Crystal  Symmetry  Theory  Remark  Formation energy [eV per atom]
ZrMoN₂  P6̄m2  GGA-PBEsol  -  -1.1
CsRbGe₂I₆  P4/mmm  GGA-PBE  doubtful: it includes the strain energy of another functional's geometry  -0.9